First-principles data

When the (0001) surface plane of Ca2N2Sr in P-3m1 is calculated with r²SCAN, the ionization potential is 2.1 eV. When the (001) surface of BaSrRu4As4 in P4/mmm is calculated with r²SCAN, the ionization potential is 1.3 eV.